When InN₂Sc in R3̄m (+3% uniaxial strain along [0001], other dimensions held) is calculated with GW (G0W0 from PBE), the calculated minimum direct energy gap is 2.629 eV.